Computed values

Task: estimate the r2SCAN on HSE06 geometries result for the Mo interstitial (Mo_i) in wurtzite gallium nitride (charge +1, spin 1/2, about C3v symmetry, nucleus: N with 4 Ga at 1.93 to 2.07 Å and 1 Mo at 2.36 Å, 2.36 Å from the atom with the most spin, mean of 3 alike).
Answer: quadrupolar coupling constant C_Q for nitrogen-14 0.51 MHz and atomic spin population (Voronoi partitioning) 0.006 electrons

Q: What does r2SCAN ΔSCF give for an O atom (neighbours Ga at 1.82 Å (which has 4 O), Ga at 1.96 Å (5 O), In at 2.04 Å (5 O)) in amorphous In-Ga-O with In:Ga = 1:5 (defect-free, quenched sample 3) (remark: not checked against measurements; a learned potential made the glass)?
A: The O 1s core-level binding energy shift relative to the O average in the defect-free film is -0.42 eV.

Task: estimate the GGA-PBEsol result for an Ir adatom on Pd(100).
Answer: place-exchange energy with a surface atom -1.048 eV

Task: estimate the PBEsol ΔSCF on r2SCAN+rVV10 geometries result for a Cl atom (bonded to Ta; Cl-Ta 2.32 Å) of intact adsorbed TaCl5 on clean (-111) face of ZrO2 in the monoclinic phase (coverage 0.75 per nm²) (remark: its lab check passed, but had no case like this).
Answer: E_B(Cl 2p3/2) (adsorbate-free surface E_vac = 0, calibrated to one experimental line) 203.66 eV

Q: What does r2SCAN meta-GGA give for an O atom (bonded to 2 Ga and 1 Zn; to 3 Ga and 1 Zn without the defect; 3.19 Å from the defect) at an O vacancy holding two H (charge +2; as one H on metal and a hydroxyl; the missing O was bonded to 2 Ga and 1 Zn; nearest metals Ga at 1.6 Å, Zn at 2.7 Å, Ga at 2.8 Å, Ga at 2.8 Å and Ga at 3.1 Å) in amorphous 1:2:1 indium-gallium-zinc oxide (remark: such values missed their lab check; a learned potential made the glass)?
A: The ¹⁷O NMR quadrupolar coupling parameter C_Q is 5.99 MHz and the η (EFG) is 0.07.

Task: estimate the ωB97M-V//r2SCAN+rVV10 result for the ligand transfer F* + Sn(acac)2 → acac* + SnF(acac), which hands acac to a top Sc atom (originally bonded to 5 F) on fivefold site of ScF3(100) (1.62 nm² cell) (remark: r2SCAN+rVV10 missed its lab check on barriers; a higher saddle may lie on the way; a lower path may exist; the product has a lower form; the saddle covers only a later part of the step).
Answer: overall barrier height with desorption, max(E_j − E_i) for state j after state i 2.14 eV

Task: estimate the binary-encounter-Bethe (BEB) theory on G0W0 levels//ωB97X-D3(BJ) result for gaseous BHCl2 (name: dichloroborane) (remark: not checked against measurements).
Answer: total electron impact ionisation cross-section at 15 eV 0.872 Å², total electron impact ionisation cross-section at 20 eV 3.02 Å², total electron impact ionisation cross-section at 30 eV 6.01 Å², total electron impact ionisation cross-section at 50 eV 8.35 Å², total electron impact ionisation cross-section at 70 eV 8.74 Å² and total electron impact ionisation cross-section at 100 eV 8.37 Å²

Q: What does r2SCAN+rVV10 on r2SCAN geometries give for one impact of a neutral 25 eV Ar atom on initially bare W(110), after adding 14.2 F per nm² (incident along the normal, aimed at a point 0.1 Å from the highest W atom, on a line that passes 1.27 Å from F 1.6 Å above the top and 1.48 Å from F 1.6 Å above the top, slab at 0 K) (remark: not checked against measurements; one trajectory, not a mean)?
A: The post-impact energy of the relaxed slab and all species leaving it, kinetic energy excluded, with respect to the original slab and the isolated projectile is 10.05 eV.

Task: estimate the r2SCAN molecular dynamics result for the recoil ejection of GeCl from the surface of initially bare Ge(100), with buckled dimers (p(2×2)), then modified (added Cl: 6.3 per nm²) (kick along the outward normal to the group GeCl as a whole, which has 3 Ge-Ge bonds to the surface and whose Ge lies 2.03 Å below the highest atom, 1.28 nm² cell at 0 K, one trajectory after a recoil of 6.591 eV).
Answer: GeCl displacement along the outward normal at t = 166.52 fs 3.54 Å and GeCl displacement along the outward normal at t = 202.25 fs 4.00 Å

Task: estimate the RPBE//rev-vdW-DF2 result for the reaction SiH* → H* + Si* on Pt(111).
Answer: barrier height from the adsorbed reactant to the transition state 0.83 eV

Task: estimate the HSE06 hybrid DFT result for Al-vacancy-assisted migration of Al-site Hf in zinc-blende aluminum arsenide (space group F-43m, No. 216) (path: the lowest for long-range travel, charge -2) (remark: not checked against measurements).
Answer: barrier height for migration 1.88 eV, ΔV_m (> 0 if the migration barrier rises under compression) 3.8 Å^3, minimum ∂E_m/∂ε_biax over orientations, (001) plane, tensile strain positive -56 meV/%, strain derivative of the migration barrier for biaxial strain in the (001) plane (tensile positive), maximum over orientations 57 meV/%, smallest signed change in migration barrier per unit tensile strain over all orientations, uniaxial stress along [110] -37 meV/% and upper limit over orientations of the slope of hopping barrier versus tensile strain, uniaxial loading along [110] 62 meV/%

Task: estimate the ωB97M-V//r2SCAN+rVV10 result for the etch reaction 1/2 Y2O3(s) + 3 HCl(g) + DME(g) → YCl3(DME)(g) + 1.5 H2O(g) (DME = 1,2-dimethoxyethane) of Y2O3(s) (space group Ia-3) (remark: only r2SCAN+rVV10 has a lab check's verdict).
Answer: overall reaction energy per removed atom -0.85 eV

Q: What does r2SCAN+rVV10 give for the band of the free O-H stretch of weakly hydrogen-bonded OH2 bonded to Y (one mode per cell) at the reacting site after the step Y-O-H* + HfCl4 → Y-O-HfCl3* + HCl (earlier: YCp3 binds at O-H and loses Cp as CpH, then H2O replaces the grafted group's Cp with OH, releasing CpH (twice)) on Q³ α-cristobalite SiO2(101) surface (4.9 SiOH nm⁻²) (1.6 nm² cell) (remark: such values missed their lab check in r2SCAN+rVV10; one OH had gained or lost an atom beforehand, which the equation doesn't show; the product may have lower forms; rough for a hydrogen-bonded group)?
A: The anharmonic frequency (Morse estimate) is 3591 1/cm.

Q: What does r2SCAN meta-GGA give for an O atom (bonded to 3 In and 1 Ga; 2.97 Å from the defect) at interstitial H (charge -1; as a hydroxyl; nearest metals In at 2.4 Å, Ga at 2.6 Å, In at 2.6 Å, In at 2.7 Å and In at 2.8 Å) in amorphous In-Ga-O with In:Ga = 3:1 (remark: such values missed their lab check; a learned potential made the glass; it may ionize in a larger cell; metals trap two of the electrons, and in HSE06 such forms are almost never as stable as charge +1)?
A: The ¹⁷O NMR quadrupolar coupling parameter C_Q is -2.50 MHz and the η (EFG) is 0.78.

Task: estimate the ωB97M-V//ωB97X-D3(BJ) result for gaseous MoCpBr(CO)2.
Answer: multiplicity of the most stable spin state 1

Q: What does PBEsol on rescaled r2SCAN geometries give for a free-standing 0.61 nm diameter [100] nanowire of orthorhombic RhSi (rhodium silicide) (space group Pnma, No. 62) (12 atoms per repeat, as Rh6Si6) (remark: not checked against measurements)?
A: The energy per atom relative to the bulk crystal at 0 K is 1.276 eV per atom and the (E − E_bulk)/A at 0 K (A the nominal surface area) is 2.31 J m⁻².

Task: estimate the TASK on r2SCAN+rVV10 geometries result for a shorted capacitor of polar (Pca21) Hf0.5Zr0.5O2 (001) between W(110) electrodes (8 cation planes thick, ordered alloy, bcc W strained to fit the film, abrupt single-domain model, polarization counted from cubic fluorite, with 1 O removed for each outermost cation at its top interface, at the bottom electrode) (remark: the same calculation in r2SCAN+rVV10 missed its lab check; includes any change in the interface's bonding).
Answer: change in electron Schottky barrier height on polarization reversal (P away from minus toward the electrode) -0.79 eV

Q: What does rev-vdW-DF2 on r2SCAN+rVV10 geometries give for one HCl molecule on free-standing monolayer h-BN with a 13-atom hole (the three rings about one B) whose 9 rim atoms each carry one H (remark: r2SCAN+rVV10 missed its lab check on the few such cases measured; partly strain, at r2SCAN+rVV10's lattice constant; only a gas that has settled in a well meets a barrier)?
A: The E_TS − E_sheet − E_gas for permeation is -0.173 eV.

Task: estimate the DD-PBE0 on HSE06 geometries result for a substitutional Tc impurity at the Ga site in monoclinic Ga2O3 (charge +3, spin 1/2, on the Ga site with 4 O at a mean 1.84 Å, about Cs symmetry, nucleus: Tc with 4 O at 1.73 to 1.76 Å, part of the defect and with the most spin) (remark: transition-metal guests' couplings missed their lab check; the orbital term is left out, and may be large).
Answer: ⁹⁹Tc dipolar hyperfine constant b (A∥ = a + 2b) 113 MHz

Task: estimate the HSE06 hybrid DFT result for the vacancy–S complex (V_N–S_N) in wurtzite aluminum nitride (charge +1, spin 1/2, about C1 symmetry, nucleus: S with 4 Al at 2.21 to 2.27 Å, part of the defect, 2.27 Å from the atom with the most spin).
Answer: C_Q(³³S) -3.61 MHz, quadrupole asymmetry parameter 0.20, atomic spin population (Voronoi partitioning) 0.006 electrons, spin-up minus spin-down p occupation in the atom's PAW sphere -0.001 electrons and d-projected spin magnetization within the atom's PAW sphere 0.001 electrons

Task: estimate the LC-ωPBE-D3(BJ)/SMD//B3LYP-D4 result for the aqueous cleavage of the Ge-Ge bond of Ge(OH)2-Ge on an edge of a ten-atom cage cut from germanium and capped with H, as on a (100) face (a cluster model of germanium) by water (3 further explicit waters, in pure water, an alternative to the lowest path found, direct path with no adduct) (remark: this method missed its lab check; ωB97M-V's barriers for Ge and SiGe are far above those from measured etch rates).
Answer: ΔG‡ at 25 °C (maximum rise in G from the reactants or any prior minimum) 151.3 kJ/mol

Q: What does r2SCAN meta-GGA give for an In atom (bonded to 6 O; 3.66 Å from the defect) at interstitial H (charge -1; as H on metal; nearest metals Ga at 1.7 Å, In at 2.1 Å, Ga at 2.5 Å, Ga at 3.1 Å and Ga at 3.4 Å) in amorphous In-Ga-O with In:Ga = 1:2 (remark: not checked against measurements; a learned potential made the glass; usually not the lowest form at this charge; without the cell's charged background, about 0.2 eV higher per unit of positive charge; with the core hole its sign may differ)?
A: The initial-state In 1s core-level binding energy shift relative to the In average in the defect-free film is 0.35 eV and the ΔE_B(In 1s, initial state) with respect to the same site in the defect-free cell is 0.01 eV.

Task: estimate the r2SCAN on HSE06 geometries result for the Si–Ga complex (Si_As–Ga_As) in zinc-blende gallium arsenide (space group F-43m, No. 216) (charge 0, spin 1/2, about C1 symmetry, nucleus: As with 4 Ga at 2.46 to 2.48 Å, 3.82 Å from the atom with the most spin) (remark: sensitive to the k-mesh; the isotropic part lacks core polarization; in a test radical the isotropic part was over 25% off the all-electron value).
Answer: ⁷⁵As isotropic hyperfine coupling constant a_iso 31.3 MHz and axial hyperfine interaction parameter b for ⁷⁵As (where A∥ = a + 2b) 14.2 MHz

Task: estimate the r2SCAN meta-GGA result for a Ga atom (bonded to 4 O at 1.81 to 1.87 Å) in amorphous 1:3:6 indium-gallium-zinc oxide (defect-free, quenched sample 6) (remark: such values missed their lab check; a learned potential made the glass).
Answer: gallium-71 quadrupolar coupling C_Q 24.3 MHz and η (EFG) 0.52